| Formula | Space group | Functional | Result |
|---|---|---|---|
| ErPtAs | P63/mmc | r2SCAN | mean Bader charge on erbium atoms 1.79 e; mean Bader charge on platinum atoms -1.16 e; mean Bader charge on arsenic atoms -0.63 e |
| C6H7IO3 | P21 | r²SCAN+rVV10 | mean Bader charge on carbon atoms 0.29 e; mean Bader charge on hydrogen atoms 0.23 e; mean Bader charge on oxygen atoms -1.20 e; mean Bader charge on iodine atoms 0.23 e |
| Mg-Hf-Zn-Ga compound MgHfZnGa | Pmmm | r2SCAN | mean Bader charge on magnesium atoms 1.52 e; mean Bader charge on hafnium atoms 0.98 e; mean Bader charge on zinc atoms -1.10 e; mean Bader charge on gallium atoms -1.40 e |
| SrYIn4O8 (strontium yttrium indium oxide) | R3m | r2SCAN | mean Bader charge on strontium atoms 1.59 e; mean Bader charge on yttrium atoms 2.23 e; mean Bader charge on indium atoms 1.77 e; mean Bader charge on oxygen atoms -1.36 e |
| Ti-Ag-In compound Ti6AgIn5 | Cmmm | r2SCAN | mean Bader charge on titanium atoms 0.94 e; mean Bader charge on silver atoms -1.19 e; mean Bader charge on indium atoms -0.89 e |
| CsRbPuO3 (cesium rubidium plutonium oxide) | C2/c | r²SCAN+U | mean Bader charge on cesium atoms 0.81 e; mean Bader charge on rubidium atoms 0.85 e; mean Bader charge on plutonium atoms 2.27 e; mean Bader charge on oxygen atoms -1.31 e |
| Mn-Ni-Pd-Ga compound MnNiPdGa | F-43m | r2SCAN | mean Bader charge on manganese atoms 0.79 e; mean Bader charge on nickel atoms -0.32 e; mean Bader charge on palladium atoms -0.82 e; mean Bader charge on gallium atoms 0.35 e |
| ZnCrTeO6 | P-31c | r2SCAN | mean Bader charge on zinc atoms 1.46 e; mean Bader charge on chromium atoms 2.06 e; mean Bader charge on tellurium atoms 3.41 e; mean Bader charge on oxygen atoms -1.16 e |
| NpI2Cl3 | Imm2 | r²SCAN+rVV10 | mean Bader charge on neptunium atoms 2.16 e; mean Bader charge on iodine atoms -0.26 e; mean Bader charge on chlorine atoms -0.55 e |
| V2O3 | P1 | r²SCAN+U | mean Bader charge on vanadium atoms 1.93 e; mean Bader charge on oxygen atoms -1.29 e |
| RbBe4P3 (rubidium beryllium phosphide) | P4/mmm | r2SCAN | mean Bader charge on rubidium atoms 0.79 e; mean Bader charge on beryllium atoms 1.62 e; mean Bader charge on phosphorus atoms -2.43 e |
| Bi4MgO9 | P2/c | r2SCAN | mean Bader charge on bismuth atoms 2.27 e; mean Bader charge on magnesium atoms 1.77 e; mean Bader charge on oxygen atoms -1.21 e |
| GaAlS3 (gallium aluminum sulfide) | Pnma | r2SCAN | mean Bader charge on gallium atoms 1.32 e; mean Bader charge on aluminum atoms 2.36 e; mean Bader charge on sulfur atoms -1.23 e |
| Tm4B3C4 | P-1 | r2SCAN | mean Bader charge on thulium atoms 1.80 e; mean Bader charge on boron atoms 0.75 e; mean Bader charge on carbon atoms -2.37 e |
| Zr6CS3 | P21/c | r2SCAN | mean Bader charge on zirconium atoms 1.22 e; mean Bader charge on carbon atoms -2.26 e; mean Bader charge on sulfur atoms -1.68 e |
| Ta2NiB2 (tantalum nickel boride) | Immm | r2SCAN | mean Bader charge on tantalum atoms 1.29 e; mean Bader charge on nickel atoms -0.47 e; mean Bader charge on boron atoms -1.05 e |
| Ca3Th2HfP6 (calcium thorium hafnium phosphide) | C2/m | r2SCAN | mean Bader charge on calcium atoms 1.45 e; mean Bader charge on thorium atoms 2.08 e; mean Bader charge on hafnium atoms 2.00 e; mean Bader charge on phosphorus atoms -1.75 e |
| Na2CuNiF6 | P21/c | r²SCAN+U | mean Bader charge on sodium atoms 0.91 e; mean Bader charge on copper atoms 1.44 e; mean Bader charge on nickel atoms 1.49 e; mean Bader charge on fluorine atoms -0.79 e |
| Y2GeS | I41/amd | r2SCAN | mean Bader charge on yttrium atoms 1.77 e; mean Bader charge on germanium atoms -2.00 e; mean Bader charge on sulfur atoms -1.55 e |
| Ni-Rh-Zn-In compound NiRhZnIn | Pmmm | r2SCAN | mean Bader charge on nickel atoms -0.23 e; mean Bader charge on rhodium atoms -0.67 e; mean Bader charge on zinc atoms 0.34 e; mean Bader charge on indium atoms 0.56 e |
| Ru-Ir-Zn compound RuIr6Zn | P4/mmm | r2SCAN | mean Bader charge on ruthenium atoms 0.45 e; mean Bader charge on iridium atoms -0.19 e; mean Bader charge on zinc atoms 0.71 e |
| Ca8Mn5Ti3O23 | Pmm2 | r²SCAN+U | mean Bader charge on calcium atoms 1.62 e; mean Bader charge on manganese atoms 1.95 e; mean Bader charge on titanium atoms 2.32 e; mean Bader charge on oxygen atoms -1.29 e |
| Sc-Co-Pd compound Sc2CoPd | Fm-3m | r2SCAN | mean Bader charge on scandium atoms 1.53 e; mean Bader charge on cobalt atoms -1.19 e; mean Bader charge on palladium atoms -1.87 e |
| Ca-Y-Ni-Al compound CaYNi2Al4 | Amm2 | r2SCAN | mean Bader charge on calcium atoms 1.32 e; mean Bader charge on yttrium atoms 1.60 e; mean Bader charge on nickel atoms -3.07 e; mean Bader charge on aluminum atoms 0.81 e |
| Ni5GeTe2 | I4/mmm | r²SCAN+rVV10 | mean Bader charge on nickel atoms -0.03 e; mean Bader charge on germanium atoms 0.20 e; mean Bader charge on tellurium atoms -0.04 e |
| Sr2Rh5B4 (strontium rhodium boride) | Fmmm | r2SCAN | mean Bader charge on strontium atoms 1.38 e; mean Bader charge on rhodium atoms -0.45 e; mean Bader charge on boron atoms -0.13 e |
| SiO2 (silicon(IV) oxide) | Ima2 | r2SCAN | mean Bader charge on silicon atoms 3.37 e; mean Bader charge on oxygen atoms -1.68 e |
| TiMnFeGe (titanium manganese iron germanide) | F-43m | r2SCAN | mean Bader charge on titanium atoms 1.08 e; mean Bader charge on manganese atoms 0.09 e; mean Bader charge on iron atoms -0.27 e; mean Bader charge on germanium atoms -0.90 e |
| Li-Yb-Bi compound LiYbBi | Pnma | r²SCAN+rVV10 | mean Bader charge on lithium atoms 0.85 e; mean Bader charge on ytterbium atoms 1.28 e; mean Bader charge on bismuth atoms -2.13 e |
| Ga2(HPO3)3·4H2O | P21 | r2SCAN | mean Bader charge on gallium atoms 2.13 e; mean Bader charge on hydrogen atoms 0.31 e; mean Bader charge on phosphorus atoms 3.69 e; mean Bader charge on oxygen atoms -1.44 e |
| Tl2AgCuCl6 (thallium silver copper chloride) | I4/mmm | r²SCAN+U+rVV10 | mean Bader charge on thallium atoms 0.80 e; mean Bader charge on silver atoms 0.83 e; mean Bader charge on copper atoms 0.94 e; mean Bader charge on chlorine atoms -0.56 e |
| CaMg30ZnO32 (calcium magnesium zinc oxide) | P4/mmm | r2SCAN | mean Bader charge on calcium atoms 1.47 e; mean Bader charge on magnesium atoms 1.74 e; mean Bader charge on zinc atoms 1.29 e; mean Bader charge on oxygen atoms -1.72 e |